Simulation summary

* As2SnZn (P-4m2), Au substituting for Zn, 1 out of 8: PBE (remark: doubtful) ΔE_sub 0.97 eV
* Ca2F3Cl (R3m): PBE frequency of the lowest Γ-point optical mode (negative values denote imaginary frequencies) 94.14 cm^-1
* Co2P2ReW (Pmn21), (100) facet, 7.6-Å-thick slab: SevenNet-l3i5 (machine-learned potential) specific surface energy 1.85 J/m^2
* IrO4Ru (P-421m): PBEsol mean atomic volume 10.4 A^3/atom
* In2S3 (R-3c), (0001) facet, 5.9-Å-thick slab: PBEsol EA 4.60 eV
* ordered InSe0.5S0.5 (Cm), isolated sheet, 1L: PET-OMat-S+D3(BJ) (machine-learned potential) ΔE_f -0.48 eV per atom
* rh-In2O3, (0001) facet, 4.9-Å-thick slab: rev-vdW-DF2 (remark: doubtful: it includes the strain energy of another functional's geometry) specific surface energy 1.33 J/m^2
* zinc-blende AsGa, Zn substituting for Ga, 1 out of 16: PBEsol+D3(BJ) computed E_LUMO − E_HOMO 0.000 eV